* Si(100)-(2×1), with one F on each dimer atom, one impact of a neutral 15 eV Ar atom, incident along the normal, aimed at a point 0.1 Å from the highest Si atom, on a line that passes 0.59 Å from F 1.5 Å above the top and 0.10 Å from Si at the top, slab at 0 K, at the moment of the greatest force on the projectile: r2SCAN molecular dynamics (remark: one trajectory, not a mean) net force on the projectile 17.4 eV/Å, distance r from the incident particle to the nearest F atom 1.72 Å, depth of the impinging particle referenced to the topmost atom of the host (positive downwards) -2.91 Å, kinetic energy E_kin of the bombarding particle 7.86 eV
* adsorbate-free Cu(111), one impact of a neutral 25 eV Ar atom, incident along the normal, aimed at a point 0.1 Å from the highest Cu atom, on a line that passes 0.10 Å from Cu at the top and 1.36 Å from Cu 2.1 Å below the top, slab at 0 K, at the moment of the greatest force on the projectile: r2SCAN molecular dynamics (remark: one trajectory, not a mean) net force on the projectile 67.7 eV/Å, distance r from the incident particle to the nearest Cu atom 1.39 Å, depth of the impinging particle referenced to the topmost atom of the host (positive downwards) -1.29 Å, kinetic energy E_kin of the bombarding particle 5.16 eV
* amorphous SiO2 with 1.4 free OH groups per nm², one impact of a neutral 25 eV Ar atom, incident along the normal, on a line that passes 0.34 Å from O 0.6 Å below the top and 1.46 Å from Si 1.2 Å below the top, slab at 0 K, at the moment of the greatest force on the projectile: r2SCAN molecular dynamics (remark: one trajectory, not a mean; a learned potential made the glass) net force on the projectile 25.3 eV/Å, distance r from the incident particle to the nearest O atom 1.67 Å, depth of the impinging particle referenced to the topmost atom of the host (positive downwards) -0.63 Å
* adsorbate-free W(100), one impact of a neutral 15 eV He atom, incident along the normal, on a line that passes 0.70 Å from W at the top and 1.64 Å from W 1.5 Å below the top, slab at 0 K, at the moment of the greatest force on the projectile: r2SCAN molecular dynamics (remark: one trajectory, not a mean) net force on the projectile 45.6 eV/Å, distance r from the incident particle to the nearest W atom 1.18 Å, depth of the impinging particle referenced to the topmost atom of the host (positive downwards) -0.89 Å, kinetic energy E_kin of the bombarding particle 5.05 eV
* adsorbate-free Pt(111), one impact of a neutral 6.8 eV Xe atom, incident at 45° from the normal, on a line that passes 1.59 Å from Pt at the top and 1.69 Å from Pt at the top, slab at 0 K, at the moment of the greatest force on the projectile: r2SCAN molecular dynamics (remark: one trajectory, not a mean) net force on the projectile 8.5 eV/Å, distance r from the incident particle to the nearest Pt atom 2.24 Å, depth of the impinging particle referenced to the topmost atom of the host (positive downwards) -1.90 Å, kinetic energy E_kin of the bombarding particle 3.93 eV
* a-Si3N4 with F and NH after structural rearrangement, one impact of a neutral 25 eV Ar atom, incident along the normal, aimed at a point 0.1 Å from the middle of the widest gap between the top atoms, on a line that passes 0.24 Å from H 1.7 Å below the top and 0.37 Å from N 2.5 Å below the top, slab at 0 K, at the moment of the greatest force on the projectile: r2SCAN molecular dynamics (remark: one trajectory, not a mean; a learned potential made the glass) net force on the projectile 19.6 eV/Å, distance r from the incident particle to the nearest N atom 1.80 Å, depth of the impinging particle referenced to the topmost atom of the host (positive downwards) 1.13 Å
* graphite(0001), one impact of a neutral 5 eV Ar atom, incident at 60° from the normal, on a line that passes 1.79 Å from C at the top and 1.37 Å from C at the top, slab at 0 K, at the moment of the greatest force on the projectile: r2SCAN molecular dynamics (remark: one trajectory, not a mean) net force on the projectile 3.4 eV/Å, distance r from the incident particle to the nearest C atom 2.53 Å, depth of the impinging particle referenced to the topmost atom of the host (positive downwards) -2.27 Å
* bare monoclinic HfO2(-111), one impact of a neutral 15 eV Ar atom, incident along the normal, aimed at a point 0.1 Å from the middle of the widest gap between the top atoms, on a line that passes 0.30 Å from O 2.0 Å below the top and 1.78 Å from Hf 1.5 Å below the top, slab at 0 K, at the moment of the greatest force on the projectile: r2SCAN molecular dynamics (remark: one trajectory, not a mean) net force on the projectile 17.9 eV/Å, distance r from the incident particle to the nearest O atom 1.88 Å, depth of the impinging particle referenced to the topmost atom of the host (positive downwards) 0.47 Å, kinetic energy E_kin of the bombarding particle 2.38 eV
* adsorbate-free Ru(0001), one impact of a neutral 25 eV Ar atom, incident along the normal, aimed at a point 0.1 Å from the middle of the widest gap between the top atoms, on a line that passes 1.46 Å from Ru at the top and 1.58 Å from Ru at the top, slab at 0 K, at the moment of the greatest force on the projectile: r2SCAN molecular dynamics (remark: one trajectory, not a mean) net force on the projectile 25.1 eV/Å, distance r from the incident particle to the nearest Ru atom 1.73 Å, depth of the impinging particle referenced to the topmost atom of the host (positive downwards) -0.78 Å, kinetic energy E_kin of the bombarding particle 8.81 eV